Relaxed structures from a DFT study of C on O's site next to a vacancy of O in HfO2 (Pca21); at a 3-fold site of O

They can include metastable forms, forms that only their symmetry keeps from distorting, and reference structures, such as a clean host or a free molecule. Many lattices were held, and may come from another functional. Learned potentials proposed many of the starting structures, and made any amorphous part.

A supercell with the defect (1 C, 32 Hf and 62 O atoms, charge +2), relaxed in r2SCAN:
95
Lattice="10.4922 0 0 0 5.0301 10.1176 5.2461 -10.0602 0" pbc="T T T"
Hf 13.277 -6.19 0.048
Hf 5.425 -3.871 0.014
Hf 8.061 -1.172 0.036
O 9.302 -4.813 1.231
O 6.679 -5.215 1.267
O 4.077 -4.867 1.281
O 11.871 -4.941 1.288
O 1.379 -0.253 1.281
O 6.653 -0.198 1.295
O 4.014 0.207 1.268
O 9.242 0.269 1.273
O 3.315 -2.216 1.731
O 5.959 -7.882 1.77
O 11.227 -7.832 1.777
O 8.588 -7.162 1.813
O 6.009 -2.827 1.805
O 13.789 -7.156 1.859
O 8.798 -2.216 1.852
Hf 5.109 -6.203 2.531
Hf 10.328 -6.177 2.515
Hf 7.715 -3.842 2.516
Hf 5.034 -1.172 2.508
Hf 2.447 1.216 2.534
Hf 7.68 1.18 2.543
Hf 10.357 -1.019 2.579
Hf 13.02 -3.851 2.65
O 11.82 -5.384 3.824
O 6.482 -5.178 3.794
O 3.861 -4.847 3.84
O 9.138 -4.805 3.787
C 11.667 -2.567 3.759
O 6.374 -0.203 3.811
O 1.175 0.037 3.808
O 9.042 0.072 3.8
O 3.791 0.181 3.796
O 9.803 -7.171 4.329
O 15.04 -7.217 4.319
O 7.223 -2.826 4.329
O 4.372 -2.266 4.251
O 7.169 -7.818 4.35
O 10.339 -2.168 4.369
O 7.2 2.068 4.411
Hf 2.72 -1.149 5.008
Hf 13.322 -6.273 5.08
Hf 8.038 -6.182 5.069
Hf 10.709 -4.099 5.084
Hf 5.421 -3.855 5.074
Hf 7.92 -1.107 5.127
Hf 5.369 1.191 5.07
Hf 10.648 1.221 5.137
O 11.926 -5.275 6.35
O 6.643 -5.221 6.329
O 14.538 -4.851 6.337
O 6.6 -0.194 6.339
O 11.88 -0.204 6.324
O 3.993 0.188 6.323
O 9.24 0.175 6.315
O 9.256 -4.876 6.354
O 11.237 -2.922 6.827
O 5.961 -2.833 6.844
O 3.313 -2.196 6.782
O 8.602 -2.21 6.784
O 0.701 2.148 6.932
O 5.937 2.153 6.89
O 3.319 2.847 6.878
O 8.603 2.836 6.896
Hf 10.329 -1.247 7.525
Hf 10.317 -6.226 7.632
Hf 15.577 -6.193 7.616
Hf 7.702 -3.868 7.59
Hf 12.964 -3.862 7.61
Hf 5.023 -1.178 7.594
Hf 2.464 1.162 7.601
Hf 7.671 1.183 7.601
O 11.708 -0.26 8.835
O 9.087 0.159 8.809
O 6.472 -5.213 8.857
O 11.723 -5.235 8.876
O 14.34 -4.868 8.87
O 9.093 -4.84 8.857
O 6.448 -0.2 8.852
O 3.821 0.183 8.876
O 7.153 -2.858 9.383
O 12.418 -2.859 9.405
O 4.491 -2.182 9.383
O 9.778 -2.188 9.359
O 1.871 2.151 9.438
O 7.195 2.157 9.427
O 4.539 2.844 9.399
O 9.811 2.861 9.445
Hf 10.599 1.072 9.951
Hf 5.408 -3.852 10.103
Hf 10.671 -3.86 10.108
Hf 8.031 -1.185 10.108
Hf 2.795 3.844 10.099

A supercell with the defect (1 C, 32 Hf and 62 O atoms, charge +2), relaxed in HSE06:
95
Lattice="10.4922 0 0 0 5.0301 10.1176 5.2461 -10.0602 0" pbc="T T T"
Hf 5.425 -3.867 0.025
Hf 8.064 -1.174 0.044
Hf 13.279 -6.195 0.054
O 9.314 -4.831 1.233
O 6.694 -5.203 1.273
O 4.095 -4.885 1.281
O 11.882 -4.926 1.288
O 1.385 -0.248 1.287
O 6.665 -0.188 1.299
O 4.024 0.193 1.272
O 9.254 0.26 1.276
O 3.323 -2.23 1.721
O 5.969 -7.872 1.757
O 11.236 -7.822 1.765
O 8.596 -7.178 1.8
O 13.799 -7.169 1.846
O 6.02 -2.815 1.795
O 8.817 -2.23 1.835
Hf 5.112 -6.208 2.538
Hf 10.326 -6.186 2.522
Hf 7.718 -3.835 2.524
Hf 5.033 -1.176 2.517
Hf 2.444 1.217 2.545
Hf 7.68 1.183 2.548
Hf 10.359 -1.017 2.586
Hf 13.018 -3.848 2.659
O 11.809 -5.38 3.827
O 6.473 -5.166 3.797
O 3.852 -4.857 3.843
O 9.134 -4.811 3.792
C 11.684 -2.561 3.764
O 6.356 -0.191 3.819
O 9.02 0.045 3.796
O 1.156 0.051 3.811
O 3.775 0.169 3.8
O 4.369 -2.275 4.242
O 7.161 -7.802 4.335
O 9.792 -7.182 4.316
O 15.028 -7.23 4.308
O 7.221 -2.812 4.314
O 10.361 -2.184 4.348
O 7.19 2.077 4.398
Hf 2.722 -1.155 5.018
Hf 13.319 -6.275 5.083
Hf 8.04 -6.184 5.077
Hf 10.712 -4.096 5.088
Hf 5.419 -3.853 5.08
Hf 7.905 -1.105 5.139
Hf 5.367 1.198 5.08
Hf 10.649 1.23 5.149
O 11.939 -5.259 6.349
O 6.657 -5.206 6.332
O 14.551 -4.859 6.34
O 6.608 -0.177 6.349
O 11.891 -0.192 6.327
O 4.005 0.183 6.331
O 9.249 0.166 6.315
O 9.272 -4.887 6.356
O 11.246 -2.91 6.817
O 5.972 -2.817 6.828
O 3.323 -2.203 6.775
O 8.61 -2.218 6.77
O 0.715 2.163 6.918
O 5.949 2.17 6.879
O 3.328 2.837 6.866
O 8.613 2.826 6.88
Hf 10.327 -1.251 7.528
Hf 10.317 -6.228 7.64
Hf 15.576 -6.194 7.623
Hf 7.703 -3.862 7.596
Hf 12.963 -3.855 7.615
Hf 5.024 -1.178 7.602
Hf 2.466 1.166 7.608
Hf 7.67 1.193 7.612
O 11.693 -0.25 8.836
O 9.077 0.154 8.815
O 6.46 -5.201 8.86
O 11.71 -5.222 8.878
O 9.08 -4.852 8.86
O 14.328 -4.878 8.873
O 6.436 -0.187 8.859
O 3.808 0.172 8.88
O 9.767 -2.199 9.343
O 7.142 -2.846 9.369
O 12.408 -2.849 9.394
O 4.482 -2.193 9.371
O 1.859 2.161 9.43
O 7.185 2.172 9.416
O 4.528 2.832 9.387
O 9.8 2.848 9.426
Hf 10.594 1.069 9.953
Hf 10.669 -3.856 10.114
Hf 5.406 -3.848 10.108
Hf 8.03 -1.189 10.115
Hf 2.794 3.839 10.106

A supercell with the defect (1 C, 32 Hf and 62 O atoms, charge +2), relaxed in PBEsol:
95
Lattice="10.4922 0 0 0 5.0301 10.1176 5.2461 -10.0602 0" pbc="T T T"
Hf 5.424 -3.873 0.012
Hf 8.06 -1.171 0.035
Hf 13.276 -6.185 0.05
O 9.299 -4.809 1.235
O 6.677 -5.217 1.272
O 4.076 -4.863 1.285
O 11.87 -4.935 1.294
O 1.379 -0.248 1.282
O 6.651 -0.197 1.3
O 4.013 0.211 1.272
O 9.239 0.273 1.275
O 3.313 -2.208 1.73
O 5.958 -7.885 1.77
O 11.23 -7.829 1.774
O 8.591 -7.159 1.812
O 6.009 -2.827 1.802
O 13.791 -7.154 1.858
O 8.796 -2.213 1.852
Hf 5.107 -6.201 2.528
Hf 10.33 -6.17 2.511
Hf 7.711 -3.842 2.514
Hf 5.032 -1.17 2.504
Hf 2.448 1.215 2.529
Hf 7.678 1.182 2.542
Hf 10.353 -1.014 2.571
Hf 13.017 -3.838 2.664
O 11.826 -5.389 3.83
O 6.484 -5.181 3.798
O 3.865 -4.847 3.846
O 9.138 -4.803 3.79
C 11.646 -2.575 3.751
O 6.376 -0.204 3.815
O 1.187 0.02 3.813
O 9.049 0.075 3.805
O 3.797 0.183 3.8
O 4.367 -2.269 4.243
O 7.17 -7.825 4.346
O 9.806 -7.166 4.327
O 15.043 -7.218 4.317
O 7.22 -2.826 4.328
O 10.352 -2.166 4.365
O 7.202 2.064 4.412
Hf 2.724 -1.149 5.005
Hf 13.328 -6.274 5.08
Hf 8.04 -6.183 5.065
Hf 10.713 -4.108 5.084
Hf 5.424 -3.856 5.072
Hf 7.917 -1.104 5.127
Hf 5.37 1.193 5.068
Hf 10.651 1.216 5.132
O 6.642 -5.224 6.333
O 14.537 -4.85 6.342
O 6.597 -0.195 6.344
O 11.881 -0.206 6.329
O 3.991 0.185 6.325
O 9.239 0.175 6.32
O 11.924 -5.28 6.357
O 9.252 -4.874 6.358
O 11.239 -2.922 6.818
O 5.962 -2.834 6.843
O 3.315 -2.196 6.778
O 8.603 -2.209 6.779
O 0.7 2.145 6.927
O 5.936 2.15 6.889
O 3.32 2.847 6.872
O 8.603 2.838 6.897
Hf 10.328 -1.246 7.523
Hf 10.315 -6.226 7.63
Hf 15.577 -6.194 7.615
Hf 7.7 -3.869 7.587
Hf 12.964 -3.862 7.607
Hf 5.02 -1.178 7.593
Hf 2.461 1.161 7.599
Hf 7.669 1.182 7.6
O 11.709 -0.262 8.84
O 9.089 0.161 8.813
O 6.473 -5.213 8.86
O 11.725 -5.236 8.88
O 14.341 -4.867 8.874
O 9.095 -4.838 8.86
O 6.45 -0.203 8.857
O 3.822 0.185 8.88
O 7.152 -2.858 9.381
O 12.418 -2.859 9.402
O 4.488 -2.179 9.382
O 9.777 -2.186 9.355
O 1.871 2.152 9.431
O 7.195 2.156 9.425
O 4.538 2.845 9.397
O 9.811 2.864 9.446
Hf 10.602 1.073 9.954
Hf 5.409 -3.851 10.1
Hf 10.674 -3.859 10.106
Hf 8.033 -1.183 10.106
Hf 2.796 3.845 10.096

A supercell with the defect (1 C, 32 Hf and 62 O atoms, charge +2), relaxed in RPBE:
95
Lattice="10.4922 0 0 0 5.0301 10.1176 5.2461 -10.0602 0" pbc="T T T"
Hf 13.275 -6.18 0.047
Hf 5.426 -3.875 0.001
Hf 8.059 -1.171 0.028
O 9.289 -4.79 1.226
O 6.661 -5.232 1.261
O 11.853 -4.938 1.294
O 4.058 -4.843 1.28
O 1.37 -0.263 1.269
O 6.641 -0.211 1.291
O 4.001 0.228 1.262
O 9.229 0.279 1.268
O 3.293 -2.189 1.746
O 5.943 -7.898 1.789
O 11.214 -7.845 1.794
O 8.575 -7.137 1.835
O 5.994 -2.842 1.818
O 13.772 -7.137 1.878
O 8.784 -2.207 1.869
Hf 5.102 -6.196 2.521
Hf 10.332 -6.166 2.505
Hf 7.71 -3.848 2.506
Hf 5.031 -1.169 2.494
Hf 2.452 1.216 2.52
Hf 7.681 1.178 2.537
Hf 10.361 -1.031 2.559
Hf 13.01 -3.835 2.656
O 11.836 -5.391 3.819
O 6.492 -5.196 3.789
O 3.868 -4.832 3.838
O 9.146 -4.792 3.779
C 11.643 -2.572 3.759
O 6.393 -0.221 3.802
O 1.199 0.013 3.798
O 9.071 0.092 3.795
O 3.81 0.192 3.79
O 9.824 -7.151 4.348
O 15.061 -7.199 4.337
O 7.232 -2.846 4.347
O 4.373 -2.261 4.254
O 7.188 -7.847 4.375
O 10.331 -2.152 4.392
O 7.219 2.046 4.434
Hf 2.713 -1.158 4.987
Hf 13.328 -6.275 5.078
Hf 8.039 -6.183 5.058
Hf 10.711 -4.106 5.079
Hf 5.424 -3.857 5.066
Hf 7.933 -1.11 5.109
Hf 5.369 1.184 5.06
Hf 10.651 1.21 5.121
O 11.913 -5.296 6.35
O 6.627 -5.241 6.324
O 9.239 -4.86 6.348
O 14.524 -4.84 6.333
O 6.588 -0.219 6.327
O 11.868 -0.223 6.319
O 3.978 0.195 6.313
O 9.228 0.187 6.31
O 11.227 -2.939 6.838
O 3.301 -2.19 6.783
O 8.592 -2.196 6.798
O 5.946 -2.854 6.864
O 5.917 2.127 6.909
O 3.303 2.866 6.899
O 8.586 2.854 6.924
O 11.171 2.121 6.952
Hf 10.332 -1.244 7.521
Hf 10.317 -6.225 7.622
Hf 15.58 -6.194 7.609
Hf 7.7 -3.871 7.58
Hf 12.967 -3.867 7.603
Hf 5.018 -1.178 7.583
Hf 2.462 1.158 7.59
Hf 7.669 1.172 7.586
O 9.112 -4.822 8.85
O 11.726 -0.274 8.836
O 6.464 -0.22 8.843
O 9.102 0.171 8.799
O 11.741 -5.252 8.873
O 6.487 -5.224 8.85
O 14.356 -4.855 8.866
O 3.837 0.199 8.87
O 7.169 -2.874 9.403
O 12.434 -2.872 9.42
O 4.501 -2.164 9.399
O 9.794 -2.168 9.379
O 7.216 2.133 9.444
O 4.559 2.866 9.421
O 1.891 2.137 9.45
O 9.838 2.889 9.481
Hf 10.606 1.081 9.948
Hf 5.409 -3.853 10.096
Hf 10.676 -3.862 10.1
Hf 8.034 -1.179 10.098
Hf 2.796 3.849 10.085
